Computed values

When the RuF5 + GeH4 → RuHF4 + GeH3F TS (ligand exchange, gas phase) (quartet spin surface) is calculated with ωB97X-D3(BJ), the bond-forming Ge···F distance is 2.14 Å and the Mayer bond order of the forming Ge-F bond is 0.28.